First-principles data

With r2SCAN+rVV10, we obtain for a PbSe(110)/ZnTe(110) stack a W_sep of 0.784 J/m², a shortest film–substrate distance of 2.46 Å and an interface dipole barrier of -0.588 eV. Calculations on I41md NbP(101) on P6/mmm LaGa2(10-11) with r2SCAN+rVV10 yield a W_sep of 2.40 J/m², a shortest film–substrate distance of 2.56 Å and a contact potential difference Φ(NbP) − Φ(LaGa2) of 0.794 eV. Calculations on an InGaAs2(100) [zincblende (110)]/Ag2SeO4(011) stack with r2SCAN+rVV10 yield a W_sep of 1.04 J/m², a shortest film–substrate distance of 2.19 Å and an interface dipole barrier of -0.392 eV. With r2SCAN+rVV10, we obtain for P42/mmc PtS(101) on Fm-3m Cs2ZrCl6(110) a W_sep of 0.275 J/m², a shortest film–substrate distance of 2.63 Å and an interface dipole barrier of 0.687 eV. Calculations on a Bi2Te2S(0001)/ferroelectric orthorhombic HfO2(100) stack with r2SCAN+rVV10 yield a W_sep of 0.339 J/m², a shortest film–substrate distance of 3.20 Å and an interface dipole barrier of -0.450 eV. Calculations on an orthorhombic BaTiO3(100)/InSe(0001) [P-6m2] stack with r2SCAN+rVV10 yield a W_sep of 0.338 J/m², a shortest film–substrate distance of 2.99 Å and an interface dipole barrier of 0.128 eV. With r2SCAN+rVV10, we obtain for P42/mnm CrO2(101) on P63/mmc Ru(10-10) a W_sep of 3.11 J/m², a shortest film–substrate distance of 1.90 Å and a contact potential difference Φ(CrO2) − Φ(Ru) of 1.20 eV. Calculations on a CuBr(110)/cubic ZrO2(110) stack with r2SCAN+rVV10 yield a W_sep of 0.650 J/m², a shortest film–substrate distance of 1.88 Å and an interface dipole barrier of 1.58 eV. With r2SCAN+rVV10, we obtain for a BaSe3(001)/SrO(100) stack a W_sep of 0.408 J/m², a shortest film–substrate distance of 2.70 Å and an interface dipole barrier of 1.41 eV. With r2SCAN+rVV10, we obtain for I-42d CuInS2(110) on F-43m ZnSe(110) a W_sep of 1.16 J/m², a shortest film–substrate distance of 2.32 Å and an interface dipole barrier of 0.0178 eV. With r2SCAN+rVV10, we obtain for F-43m ScPtSb(110) on P-43m Cu3NbS4(110) a W_sep of 1.29 J/m², a shortest film–substrate distance of 2.40 Å and an interface dipole barrier of -0.735 eV. With r2SCAN+rVV10, we obtain for a RbLuSe2(0001)/CuInSe2(101) stack a W_sep of 0.376 J/m², a shortest film–substrate distance of 3.35 Å and an interface dipole barrier of -3.61 eV.